r2SCAN+rVV10 predicts that Sc2GeSe4 in R-3m, #166 has a volume of 23.7 Å³ per atom.
DFT (r2SCAN) gives CaNi2Al8 in Pbam, #55 a volume of 16.1 Å³ per atom.
r2SCAN+rVV10 predicts that Zr2RhPtCuSn2 in R3m, #160 has a volume of 18.7 Å³ per atom.
r2SCAN+rVV10 gives Be3GaAsTe3 in P3m1, #156 a volume of 22.5 Å³ per atom.
r2SCAN+rVV10 predicts that KYTe4 in P4/nbm, #125 has a volume of 33.5 Å³ per atom.
r2SCANh gives Ga2Al2Sb3As in P-4m2 a volume of 27.2 Å³ per atom.
r2SCANh predicts that Ta2V4O9 in C2/c, #15 has a volume of 11.0 Å³ per atom.
hybrid DFT (HSE06) predicts that In3O3(BO3) in P6_3/m, #176 has a volume of 12.8 Å³ per atom.
r2SCAN+rVV10 predicts that CdIn2PbP4 in I-42m, #121 (nonmagnetic calculation) has a volume of 26.1 Å³ per atom.
hybrid DFT (HSE06) gives Hg2WO4 in P21/c a volume of 19.8 Å³ per atom.
r2SCAN+rVV10 predicts that SnGe2I6 in R-3, #148 has a volume of 37.2 Å³ per atom.
DFT (r2SCAN) predicts that Hf4V3C3Cl7F in P3m1, #156 has a volume of 17.9 Å³ per atom.
DFT (r2SCAN) gives CdZn2TeIBr3 in P3m1 a volume of 31.4 Å³ per atom.
DFT (r2SCAN) gives MgBeSiO(BO3)2 in R3, #146 a volume of 10.7 Å³ per atom.
DFT (r2SCAN) gives BaLaVMoO6 in F-43m a volume of 12.6 Å³ per atom.
DFT (r2SCAN) gives Rh6VO4(PO4)5 in Amm2, #38 a volume of 10.9 Å³ per atom.